Formula; Symmetry; System; Method; Remark; Result
Ga2O3 in the amorphous state; -; "O atom (bonded to 3 Ga; to 2 Ga without the defect; 2.41 Å from the defect) at interstitial H (charge -1; as H on metal; nearest metals Ga at 1.6 Å, Ga at 2.0 Å, Ga at 2.7 Å, Ga at 2.8 Å and Ga at 3.2 Å)"; r²SCAN; "not checked against measurements; a learned potential made the glass; usually not the lowest form at this charge; without the cell's charged background, about 0.2 eV higher per unit of positive charge; with the core hole its sign may differ"; "initial-state O 1s binding-energy shift (relative to its element's mean in the defect-free film) -0.75 eV; initial-state O 1s binding-energy shift (relative to the same atom without the defect) 0.33 eV"
non-crystalline Si3N4 with 4.3 surface NH2 and 4.3 surface NH per square nanometer; -; "HfCl4 adsorbed on a full inhibitor layer of benzenethiol (bound by PhSH + NH2* → C6H5S* + NH3; 3.4 per nm²), 10 Pa gas pressure, 1.16 nm² cell"; transition-state theory on optB88-vdW//r²SCAN+rVV10; "not checked against measurements; one patch of a glass that a learned potential made; the slab has a lower form; with estimated vibrations"; log10 of the equilibrium fractional coverage by the intact molecule, ignoring reactions (250 °C) -7.8
InMe2(OiPr) adsorbed on hydroxylated α-Al2O3(0001), with 15.3 bridging OH per nm²; -; intact molecule, surface coverage 0.73 nm^-2; r²SCAN+rVV10; -; "shortest bond from adsorbate In to surface O 2.25 Å; shortest hydrogen bond (O-H···O, from the surface's H to the acceptor) 1.65 Å; largest change in In-O bond length on adsorption 0.101 Å; largest change in In-C bond length on adsorption 0.028 Å"
5-layer stack of BN in Ab Ca Ab Ca Ab stacking; -; site letters run upward through the stack, cations lowercase and anions uppercase; optB86b-vdW; not checked against measurements; "valence band maximum relative to the vacuum above -5.909 eV; conduction band minimum relative to the vacuum above -1.556 eV"
two-atom system of uncharged O and S in free space; -; energies in the center-of-mass system, classical scattering by the repulsive branch of the lowest state identified; scalar-relativistic ωB97M-V; not checked against measurements; "momentum-transfer cross section (at 100 eV) 1.99 Å²; momentum-transfer cross section (at 300 eV) 1.17 Å²; momentum-transfer cross section (at 1000 eV) 0.483 Å²; momentum-transfer cross section (at 3000 eV) 0.192 Å²"
gas-phase reaction BiH2(SMe) → BiH + MeSH; -; -; transition-state theory on CCSD(T)//PBE0-D3(BJ); "not checked against measurements; the products need a change of spin"; "log10 of the high-pressure rate constant in s⁻¹ (200 °C) 0.5; log10 of the high-pressure rate constant in s⁻¹ (300 °C) 2.7; log10 of the high-pressure rate constant in s⁻¹ (400 °C) 4.3"
bare ruthenium(0001); -; "HfCl4 adsorbed on a full inhibitor layer of C6H6 (bound by C6H6 → C6H6*; 2.5 per nm²), lateral cell area: 1.57 nm²"; r²SCAN+rVV10; not checked against measurements; molecular adsorption energy (negative if bound) -0.58 eV
AlN(10-10), with one NH2 on each top Al and one H on each top N; -; etch step *Al + *NH2 + HF(g) + H2O(g) → *Al-F + H2O(g) + NH3(g) (HF turning NH2 into NH3, with H2O as the proton's relay), 0.93 nm² cell; r²SCAN+rVV10; not checked against measurements; "co-adsorption energy of both molecules before reaction (negative if bound) -1.51 eV; reaction energy (from the separated reactants to the separated products) -1.44 eV; reaction energy (from the separated reactants to the adsorbed products, before desorption) -1.65 eV; desorption energy of both gaseous products 0.21 eV"
monoclinic P21/c Hf0.5Zr0.5O2 doped with 37.5% Ti on the cation sites; -; fully relaxed Ti12Hf10Zr10O64 supercell, one special quasi-random structure; HSE; -; "mean static permittivity (at fixed strain) 23.5; lowest principal static permittivity (at fixed strain) 17.7; middle principal static permittivity (at fixed strain) 23.5; highest principal static permittivity (at fixed strain) 29.4"
Si; No. 227; substitutional Sb on the Si site at the interstitial-type Frank partial dislocation, Burgers vector 1/3⟨111⟩, line along ⟨110⟩, fault plane (111), core structure: 5/7 ring, with every atom fourfold, one defect per 15.4 Å of line; r²SCAN; -; "distance from Sb to its nearest atom (at the core, charge +1) 2.59 Å; Löwdin charge of Sb (at the core, charge +1) 0.27 e; distance of its best site from the core's centre (charge +1) 3.6 Å; excess Voronoi volume of its best site in the clean core (charge +1) 10.2 %"
an extra Mo atom in amorphous W2C; -; relaxed from the largest voids, mean over sites; r²SCAN; "this method missed its lab check; a learned potential made the glass; single hops understate the barrier to diffusion"; "barrier of the easiest single hop 2.55 eV; solution energy at the easiest hop's saddle (against bulk Mo) 3.34 eV"
surface step CoCl* + H* → Co* + HCl* on the Co/Si-terminated CoSi(100) surface; -; -; rev-vdW-DF2; the saddle is mainly another motion than the bond's breaking; "Co-Cl distance in the transition state (breaking bond) 4.21 Å; Cl-H distance in the transition state (forming bond) 1.34 Å; magnitude of the transition state's imaginary frequency (rigid slab) 324 cm-1; net Bader charge on the adsorbate in the transition state -0.29 e; zero-point correction to the forward barrier -0.04 eV"